Computed values

formula & space group & case & method & mean separation of the defect's aluminum atom from 2 neighbouring oxygen atoms [Å] \\
\hline
monoclinic hafnium oxide & P2_1/c & Al_Hf center, charge -1, C1 symmetry & HSE06 at r2SCAN's lattice & 1.890 \\